monoclinic Zn4Ag2Cu3 (C2/m) / DFT (r2SCAN) / unscreened Drude ħω_p: 9.16 eV / minimum unscreened plasma energy over polarizations: 8.79 eV / lowest plasmon energy ħω_pl: 10.08 eV / negative of the ratio of the real to the imaginary part of the permittivity at 633 nm: 2.2 / solar absorptance at zero transmittance: 18 % / daylight transmittance of a 10 nm film: 40 %
orthorhombic Sn2AlBa2 (Ibam) / DFT (r2SCAN) / bulk resistivity times mean free path along the axis where the product is largest: 116 ×10⁻¹⁶ Ω m²
rhombohedral MnCs4Sb2Br12 (R-3m) / r2SCAN+U+rVV10 / ΔH_f: -1.4 eV per atom
tetragonal RuMgBaP (P4/nmm) / r2SCAN+rVV10 / atomic volume: 26 Å³ per atom
monoclinic FeO (iron(II) oxide) (C2/m) / r2SCAN+U / shear elastic modulus: 56.2 GPa / Young's modulus: 151 GPa / Poisson's ratio (μ): 0.34 / mass per unit volume: 5.75 g/cc / bulk modulus B: 142 GPa / A_U: 1.3; vs experimental value: FeO (cubic, Fm-3m): shear modulus 46.8 GPa (single crystal, isotropic average from single-crystal constants, nonstoichiometric wüstite, zero-pressure value of linear fit, GHz ultrasonic interferometry); FeO (wustite, Fm-3m): bulk modulus 153 GPa (isothermal); FeO (wüstite, Fm-3m): density 5.7 g/cm³
tetragonal Co3WTi4 (P4/mmm) / DFT (r2SCAN) / number of 3d electrons per titanium atom in filled states: 2.9 / occupied Ti 3d band center relative to the Fermi level: -2.11 eV / number of 5d electrons per tungsten atom in filled states: 5.2 / occupied W 5d band center relative to the Fermi level: -2.04 eV / number of 3d electrons per cobalt atom in filled states: 7.8 / occupied Co 3d band center relative to the Fermi level: -2.51 eV
monoclinic AlCuTeS (Cc) / DFT (r2SCAN) / shear elastic modulus: 32.3 GPa / Young's modulus: 83.8 GPa / Poisson's ratio (μ): 0.30 / mass per unit volume: 4.62 g/cc / bulk modulus B: 69.2 GPa / A_U: 0.77
monoclinic MnSn2B2O6 (C2/m) / r2SCAN+U+rVV10 / EFG tensor eigenvalue V_zz for Mn: 3.84 ×10²¹ V/m² / manganese electric field gradient (EFG) asymmetry parameter: 0.06 / size of the Mn NMR quadrupolar coupling C_Q: 30.6 MHz / highest ν_NQR(Mn): 9.18 MHz / EFG tensor eigenvalue V_zz for Sn: -26.3 ×10²¹ V/m² / tin electric field gradient (EFG) asymmetry parameter: 0.19
rhombohedral Ag4EuSb2 (R-3m) / DFT (r2SCAN) / bulk resistivity times mean free path along the axis where the product is largest: 37.8 ×10⁻¹⁶ Ω m² / spin polarization of the current: 16 %
tetragonal Os2DySi2 (I4/mmm) / DFT (r2SCAN) / stiffness coefficient c11: 302 GPa / stiffness coefficient c12: 109 GPa / stiffness coefficient c13: 133 GPa / stiffness coefficient c33: 268 GPa / stiffness coefficient c44: 90.9 GPa / stiffness coefficient c66: 120 GPa
monoclinic Cd3Co2La4 (P2/m) / DFT (r2SCAN) / number of 5d electrons per lanthanum atom in filled states: 2.6 / occupied La 5d band center relative to the Fermi level: -1.65 eV / number of 4f electrons per lanthanum atom in filled states: 0.2 / occupied La 4f band center relative to the Fermi level: -1.14 eV / number of 3d electrons per cobalt atom in filled states: 7.8 / occupied Co 3d band center relative to the Fermi level: -1.89 eV
tetragonal K2GeBr2Cl2 (I4/mmm) / r2SCAN+rVV10 / electron effective mass: 0.31 m0
rhombohedral Au4ZrSc3 (R-3m) / DFT (r2SCAN) / lightness (L*): 66 / color coordinate a*: 14 / CIE b*: 9 / CIELAB chroma: 17
Ac3AgHg2 (Cmmm) / DFT (r2SCAN) / unscreened Drude ħω_p: 4.06 eV / minimum unscreened plasma energy over polarizations: 3.60 eV / lowest plasmon energy ħω_pl: 10.99 eV / negative of the ratio of the real to the imaginary part of the permittivity at 633 nm: 0.35 / solar absorptance at zero transmittance: 35 % / daylight transmittance of a 10 nm film: 21 %
MoP2 (C2/m) / DFT (r2SCAN) / plasma energy: 2.65 eV / RMS Fermi velocity: 4.24 ×10⁵ m/s / ρ_0 × λ: 31.6 ×10⁻¹⁶ Ω m² / smallest intraband plasma frequency: 1.85 eV / largest principal plasma frequency: 3.71 eV / figure of merit ρλ along the optimal transport axis: 17.5 ×10⁻¹⁶ Ω m²
tetragonal Pt4Pd5Nb2Hf (I4/mmm) / DFT (r2SCAN) / calculated energy gap including spin-orbit interaction: 0.00 eV
tetragonal PtPd3Sr2Sb4 (P-4m2) / DFT (r2SCAN) / real dielectric function ε_1(633 nm): -5.6 / Im(ε) at 633 nm: 8.2
tetragonal CuRuNi2 (P4/mmm) / DFT (r2SCAN) / magnetization: 0.27 T / DOS spin polarization at E_F: 5 %
monoclinic Am2TlF8 (C2/m) / DFT (r2SCAN) / atomic volume: 16 Å³ per atom
tetragonal PdNiAgF6 (P4_2nm) / r2SCAN+U / nearest-neighbour bond length d(Ni–F): 1.97 angstrom / nearest-neighbour bond length d(Pd–F): 2.09 angstrom / nearest-neighbour bond length d(Ag–F): 2.15 angstrom
hexagonal NdPrH2I4 (P-6m2) / r2SCAN+rVV10 / ΔH_f: -1.4 eV per atom
tetragonal AlPt2Si (P4mm) / DFT (r2SCAN) / wavelength at the reflectance minimum: 610 nm / reflectance at the dip: 41 %
monoclinic ordered Cs0.4Na0.6H (C2/m) / DFT (r2SCAN) / EFG tensor eigenvalue V_zz for Cs: -5.40 ×10²¹ V/m² / cesium electric field gradient (EFG) asymmetry parameter: 0.88 / size of the Cs NMR quadrupolar coupling C_Q: 0.448 MHz / highest ν_NQR(Cs): 0.088 MHz
cubic Cu3PbLi4F12 (Im-3) / r2SCAN+U / number of 2p electrons per fluorine atom in filled states: 5.7 / occupied F 2p band center relative to the valence band maximum: -2.65 eV
Ni2Sn (P63/mmc) / DFT (r2SCAN) / shear elastic modulus: 43.9 GPa / Young's modulus: 121 GPa / Poisson's ratio (μ): 0.38 / mass per unit volume: 9.61 g/cc / bulk modulus B: 165 GPa / A_U: 1.7
monoclinic CoSe5 (P2/m) / DFT (r2SCAN) / stiffness coefficient c11: 85.6 GPa / stiffness coefficient c12: 42.4 GPa / stiffness coefficient c13: 15.7 GPa / stiffness coefficient c22: 140 GPa / stiffness coefficient c23: 29.8 GPa / stiffness coefficient c33: 78.0 GPa
monoclinic Sn2CoMg2 (C2/c) / DFT (r2SCAN) / abs(m_spin) on Co (SOC): 1.00 Bohr magnetons
Na2In2Te3Se (C2) / r2SCAN+rVV10 / mean Bader basin volume V_Bader of Na: 11.3 Å³ / mean Bader basin volume V_Bader of In: 23.4 Å³ / mean Bader basin volume V_Bader of Te: 55.1 Å³ / mean Bader basin volume V_Bader of Se: 45.0 Å³
monoclinic ThLi2Rb2S4 (C2/m) / r2SCAN+rVV10 / calculated min. direct gap (incl. SOC): 3.00 eV
monoclinic Bi2NdRb3Se6 (C2/m) / r2SCAN+rVV10 / number of 4p electrons per rubidium atom in filled states: 6.0 / occupied Rb 4p band center relative to the valence band maximum: -10.47 eV / number of 5d electrons per neodymium atom in filled states: 1.8 / number of 6s electrons per bismuth atom in filled states: 2.0 / occupied Bi 6s band center relative to the valence band maximum: -9.70 eV / number of 6p electrons per bismuth atom in filled states: 2.2
rhombohedral chromium(III) selenide / DFT (r2SCAN) / shear elastic modulus: 42.6 GPa / Young's modulus: 104 GPa / Poisson's ratio (μ): 0.22 / mass per unit volume: 5.53 g/cc / bulk modulus B: 61.9 GPa / A_U: 0.11; vs experimental value: Cr2Se3 (M (monoclinic, I2/m), C2/m): density 5.8 g/cm³
monoclinic Sr2SiS8O28 (P2_1/c) / DFT (r2SCAN) / splitting of the top two valence bands: 0.00 eV